Simulation summary

Calculations on the (01-120) surface of HgIn4P4S (R3m) (ending in Hg over In4P4S, from the bulk band edges) with r²SCAN+rVV10 yield a CBM depth below vacuum of 4.57 eV.
Calculations on the (10$\bar{1}$1) face of cuprous chromite (CuCrO$_{2}$) (No. 194) (a half-occupied layer of Cr termination above O, from the bulk band edges) with r²SCAN+U yield a CBM depth below vacuum of 2.14 eV.